Computed values

1. amorphous Al2O3 surface bearing 7.2 OH groups per nm², bis(ethylbenzene)molybdenum adsorbed on a full inhibitor layer of (dimethylamino)trimethylsilane (bound by SiMe3(NMe2) + H* → SiC3H9* + C2H7N; 2.7 per nm²), less one molecule per cell,, A = 1.11 nm² per cell: rev-vdW-DF2//r²SCAN+rVV10 (remark: not checked against measurements; crowded by its periodic images; one patch of a glass that a learned potential made; the slab has a lower form) adsorption energy for molecular (undissociated) adsorption, negative if favourable -0.83 eV
2. SiOCH model surface of methylated a-SiO2 (2.8 Si-CH3/nm², 1.4 OH/nm²), pentakis(dimethylamido)tantalum adsorbed on a full inhibitor layer of (dimethylamino)trimethylsilane (bound by SiMe3(NMe2) + H* → SiC3H9* + C2H7N; 0.7 per nm²), A = 1.45 nm² per cell: r²SCAN+rVV10 (remark: not checked against measurements; one patch of a glass that a learned potential made; the slab may have a lower form) adsorption energy for molecular (undissociated) adsorption, negative if favourable -0.79 eV